Formula	Space group	Case	measured	Method	Calculated E_g [eV]
GeSiO₄	Cmmm	+1% (001) biaxial strain	-	HSE06	5.1
HfPtS₄	P-3m1	-1% (0001) biaxial strain	-	HSE06+D3	1.5
LaAuPd₂	R3m	-	-	HSE06	0.0
SrAg₂Zn	R3m	-	-	HSE06	0.0
CdTe	P3m1	-	CdTe (sphalerite, F-43m): band gap = 1.5 eV (at Γ)	HSE06	1.6
PbO	Imm2	+0.8% (001) biaxial strain	unstrained PbO (phase not stated): band gap = 2.8 eV	PBEsol	1.0
Ti₄AlSnC₂	P-6m2	-	-	HSE06	0.0
NiAs-type TiSe	P63/mmc	+2% biaxial strain in the (11-20) plane	-	HSE06	0.0
Ti₄RhAg	P4/mmm	-	-	HSE06	0.0
Sb₃Al₂P₃As₂	Imm2	-	-	N12	0.0
Cd₂Zn₂S₃Se	Cmm2	+1.2% [010] uniaxial strain	-	HSE06	2.2
CaY₂Cu	P4/mmm	-	-	TM	0.0
Sb₄AlN₅	R3m	-	-	r2SCAN+D3(BJ)	0.2
Hg₃ZnS₃Se	P3m1	at the lattice parameters of Cd₃ZnS₃Se	-	HSE06	0.5
Sn2GeSi9	P3m1	-	-	PBEsol+SOC	0.0
SrMgAg₅	I-4m2	+1.5% [001] uniaxial strain	-	mBEEF	0.0
Sc₆AlN₇	Immm	+0.8% (001) biaxial strain	-	HSE12s	1.3
AuCuSb	F-43m	at the lattice parameters of AuSnSb	-	HSE06	0.0
HfZrS₃Te	P3m1	+0.75% (0001) biaxial strain	-	optB88-vdW	0.0
SrAuZn₂Ga	Imm2	-	-	LDA	0.0
Ba₄SrTe₅	I4/mmm	-	-	HSE06	2.3
EuCu2Sn2	C2/m	on the lattice of CaCu2Sn2	-	r2SCAN+SOC	0.0
Ag₂SnGeBr₆	R3	-4.5% [0001] uniaxial strain	-	HSE06	3.5
CsAlTe₂	C2/c	-	-	r2SCAN+D3(BJ)	2.4